| compound | method | remark | E<sub>TS</sub> − E(gas-phase reactant) [eV] |
|---|---|---|---|
| hydrogen loss from adsorbed Si<sub>3</sub>H<sub>8</sub> (Si<sub>3</sub>H<sub>8</sub>* → SiH<sub>3</sub>SiHSiH<sub>3</sub>* + H*) on the Ni/Si-terminated NiSi(010) slab with bulk axes b < a < c | r2SCAN+rVV10//rev-vdW-DF2 | the same calculation in rev-vdW-DF2 missed its lab check; further bonds break past the saddle | -1.66 |